DFT results

| Formula | Symmetry | Method | Result |
|---|---|---|---|
| CoTiAs2O6 | C2/c | r2SCAN+U | density 4.51 g/cm³; energy above competing phases 75 meV/atom |
| orthorhombic Y2ReC2 | Pnma | r2SCAN | bulk modulus 127 GPa |